{"compound": "alpha-GaN", "system": "interstitial Mo (Mo_i)", "method": "DD-RSH-CAM", "remark": "a lower state may be missing; less sure for a partly filled d or f shell; this method missed its lab check", "transition level ε(4+/3+) measured from the VBM [eV]": 0.81, "transition level ε(4+/3+) measured down from the CBM [eV]": 2.83, "transition level ε(3+/2+) measured from the VBM [eV]": 2.00, "transition level ε(3+/2+) measured down from the CBM [eV]": 1.63, "transition level ε(2+/+) measured from the VBM [eV]": 2.88, "transition level ε(2+/+) measured down from the CBM [eV]": 0.76}
{"compound": "alpha-Al2O3", "system": "interstitial As (As_i)", "method": "G0W0 from r2SCAN + r2SCAN relaxation energies", "remark": "a lower state may be missing; the guest may have taken a host atom's site; the host's gap may be too narrow; not converged with the cell's size; not checked against measurements", "transition level ε(−/3−) measured from the VBM [eV]": 6.77}
{"compound": "Nb substituting for Mo in free-standing monolayer 2H-MoSe2", "method": "r2SCAN+rVV10+SOC", "remark": "such values missed their lab check", "transition level ε(0/−) measured from the VBM [eV]": 0.39, "transition level ε(0/−) measured down from the CBM [eV]": 1.07, "position of the 0/-1 defect transition level relative to E_vac [eV]": -5.09}
{"compound": "ordered Hf0.5Zr0.5O2", "space_group": "#4", "system": "Ti substituting for Hf (Ti_Hf), ordered alloy", "method": "DD-RSH-CAM", "remark": "less sure for a partly filled d or f shell; the carriers may be the host's own; a charge may not be stable; this method missed its lab check", "transition level ε(2+/0) measured from the VBM [eV]": 1.69, "transition level ε(2+/0) measured down from the CBM [eV]": 5.05}
{"compound": "diamond cubic Si", "space_group": "#227", "system": "substitutional Al adjacent to substitutional Au (Al_Si–Au_Si), overall spin moment 1 μB when the defect charge is -1, 0 μB when it is -2", "method": "r2SCAN meta-GGA", "remark": "one charge would lose its carrier to a band; this method missed its lab check", "transition level ε(−/2−) measured from the VBM [eV]": 0.82, "transition level ε(−/2−) measured down from the CBM [eV]": -0.04}
{"compound": "Zr on S's site in free-standing monolayer 1T-ZrS2", "method": "rev-vdW-DF2", "remark": "such values missed their lab check", "transition level ε(2+/+) measured from the VBM [eV]": 0.35, "transition level ε(2+/+) measured down from the CBM [eV]": 0.79, "position of the +2/+1 defect transition level relative to E_vac [eV]": -6.24, "transition level ε(−/2−) measured from the VBM [eV]": 1.66, "transition level ε(−/2−) measured down from the CBM [eV]": -0.52, "position of the -1/-2 defect transition level relative to E_vac [eV]": -4.94}
{"compound": "cubic diamond (C)", "system": "substitutional Mo (Mo_C)", "method": "r2SCAN with HSE06 band edges", "remark": "less sure for a partly filled d or f shell; the host's gap may be too narrow", "transition level ε(+/0) measured from the VBM [eV]": 0.88, "transition level ε(+/0) measured down from the CBM [eV]": 4.42}
{"compound": "baddeleyite-type HfO2", "system": "S substituting for O (S_O), Wyckoff 4e, neighbour shell 3 × Hf + 1 × O, d_avg = 2.19 Å", "method": "r2SCAN with HSE06 band edges", "remark": "a charge may not be stable; the host's gap may be too narrow; the carriers probably lie mostly on the host's atoms", "transition level ε(0/2−) measured from the VBM [eV]": 5.51, "transition level ε(0/2−) measured down from the CBM [eV]": 0.17}